When RuOF4(a) → RuF4(a) + O(a) on the Ru(0001) surface with a preadsorbed aluminum density of 13.8 atoms/nm² (lateral cell area: 1.02 nm²) is calculated with optB88-vdW//rev-vdW-DF2 (remark: the same calculation in rev-vdW-DF2 missed its lab check on clean surfaces' barriers; no saddle, as the path falls straight to the products; further bonds break past the saddle; the top lies below the separated reactants or products), the highest energy on the proposed pathway, relative to the vapour-phase reactant is -8.16 eV.